MnNi₃Al₄ in Cmmm was studied in r²SCAN, where its total magnetic moment per atom equals 0.00 μ_B/atom. LaWB₄ in Cmmm was studied in r2SCAN+rVV10 (remark: with spin-orbit coupling), where its E_compound − E_competing phases equals 43 meV per atom. MoSbAs₂₂Te₁₂Se₂₄ in Pm was studied in r2SCAN+rVV10, where its V/N equals 26.2 Å³ per atom. Within r2SCAN+U, CsCu3Co4Mn2O12 in C2/m (remark: the magnetic order is undecided) is found to have a total magnetic moment per atom of 0.27 μ_B/atom.